DFT results

compound  symmetry  system  functional  remark  result
tetragonal Ba₂Au₅Ga  #107  (100) face, 16.3 Å thick film  HSE12  -  WF 3.74 eV
trigonal La₃Rh₉P₂  #164  V_P (q = 0) defect, supercell size: 28 atoms  DFT-r2SCAN  -  DOS near EF (about ±0.4 eV) 0.796 states/eV per atom
Y6PdIn2  P-62m  Lu substituting for Y (14-fold site), 1 in 18  r2SCAN+SOC  -  ΔE_sub -0.02 eV
rhombohedral ordered HfAs₀.₅P₀.₅  #166  Ta_Hf defect, on 1 of 32 sublattice sites  DFT-HSE06  -  ΔE_sub 1.55 eV
orthorhombic LuNiAl₂  #63  -  r2SCAN+rVV10  -  ΔHf -0.69 eV atom⁻¹
orthorhombic nickel bismuthide (NiBi)  #63  (100) face, 9.2 Å thick film  DFT (LDA)  doubtful  DOS near EF (about ±0.2 eV) 0.630 states/eV per atom
RbLiCl2  P4/nmm  (100) surface, 11.8 Å film  HSE12s  -  conduction band minimum below the vacuum level 1.28 eV
tetragonal MgZrGa₆  #123  V_Mg (q = 0) defect, supercell size: 32 atoms  DFT-r2SCAN  -  DOS near EF (about ±0.4 eV) 0.346 states/eV per atom